crystal & system & method & remark & net charge on S from ground-state IAO population analysis [e] \\
\hline
monolayer MoS2 capped with amorphous Al2O3 & S atom (bonded to 3 Mo at 2.38 to 2.40 Å; 3.2 Å from the defect's centre; 1.5 Å into the monolayer MoS2 from the interface) at an O dangling bond (backed by one Al) (charge -1; 1.3 Å into the amorphous Al2O3 from the interface) in a stack & HSE06 on HSE06+D3(BJ) geometries & one small model of the interface & -0.18 \\